Simulation summary

(101̄4) LiErSe₂ surface (space group R3̄m), terminated by LiErSe₂ over LiErSe₂, from the bulk band edges
functional: DFT-r2SCAN
remark: 4f levels left out
conduction band minimum below the vacuum level: 3.26 eV

wurtzite zinc oxide, Cu–Al complex (CuZn–AlZn)
functional: PBE0
transition level ε(0/+) measured from the VBM: 2.66 eV

BaMo2O2(P2O7)2 (space group P21/c)
functional: r2SCAN+U
minimum phosphorus–oxygen bond distance d_min: 1.47 angstrom
minimum molybdenum–oxygen bond distance d_min: 1.66 angstrom
minimum barium–oxygen bond distance d_min: 2.62 angstrom

(100) Ba₂VO(PO₄)₂ surface (space group C2/c), terminated by O over O and Ba, from the bulk band edges
functional: r2SCAN+U
conduction band minimum below the vacuum level: 2.76 eV

(100) Ba₃Sb₄ surface (space group Fdd2), terminated by 2 Sb over 3 Ba, from the bulk band edges
functional: DFT-HSE06
valence band maximum below the vacuum level: 3.84 eV

ScSb₃S₆ (space group P2₁/m), Sb and Sc on each other's sites, charge: 0
functional: r2SCAN+rVV10
E_f (close antisite pair): 0.49 eV

(001) Na₃BeAlSi₂O₈ surface (space group P2₁2₁2), terminated by BeO₂ over 2 Na, from the bulk band edges
functional: DFT-HSE06
conduction band minimum below the vacuum level: 0.78 eV

ordered MgSe₀.₅S₀.₅ (space group R3̄m), Mg-site Yb (YbMg)
functional: r2SCAN with HSE06 band edges
ZPL energy for electron capture by the +1 charge state: 1.62 eV
relaxation energy E_rel (electron capture, initial charge +1): 0.37 eV
mean phonon energy ħω for electron capture at q = +1: 35 meV
lower-bound estimate of the Huang–Rhys parameter S for electron trapping in charge state +1: 10.5
classical electron capture barrier ΔE_b (initial charge +1): 1.06 eV
emission peak energy for radiative electron capture in charge state +1: 1.25 eV

NpBe13 (space group Fm-3c), (100) surface, ending in half a plane of Np over 2 Be
functional: DFT-r2SCAN
perpendicular relaxation of the outermost neptunium atoms away from the slab's central plane: 0.01 angstrom

(100) FeHfSbO₆ surface (space group P4₂nm), terminated by 3 O over FeHfSb, from the bulk band edges
functional: DFT-HSE06
valence band maximum below the vacuum level: 9.03 eV

wurtzite gallium phosphide (space group P6₃mc), Ga self-interstitial (Gaᵢ), under the most favorable growth conditions for the defect
functional: r2SCAN with HSE06 band edges
remark: further charges may be stable
formation energy at the VBM for charge state +2: 2.00 eV
formation energy at the VBM for charge state +1: 1.85 eV
formation energy at the VBM for charge state 0: 3.99 eV

BaAgSeF (space group P4/nmm), Ag-site Sr (SrAg)
functional: DFT-HSE06
remark: further charges may be stable
transition level ε(0/+) measured from the VBM: 2.24 eV
transition level ε(0/+) measured down from the CBM: 0.02 eV

BaSrNb5O9 (space group P4/mmm), random alloy
functional: DFT-r2SCAN
volume: 13.2 Å³ per atom

Sr₂YSbO₆ (space group P2₁/c), Sb-site W (WSb)
functional: DFT-HSE06
transition level ε(0/+) measured from the VBM: 3.99 eV
transition level ε(0/+) measured down from the CBM: 1.78 eV
transition level ε(-/0) measured from the VBM: 4.59 eV
transition level ε(-/0) measured down from the CBM: 1.18 eV

AgZn2GaO4 (space group I-42m), Al on Zn's site
functional: DFT-HSE06
remark: further charges may be stable
transition level ε(0/+) measured from the VBM: 1.62 eV
transition level ε(0/+) measured down from the CBM: 0.03 eV

GaAl₂P₃ (space group Cc), P self-interstitial (Pᵢ)
functional: DFT-HSE06
remark: further charges may be stable
transition level ε(-/+) measured from the VBM: 1.25 eV
transition level ε(-/+) measured down from the CBM: 1.04 eV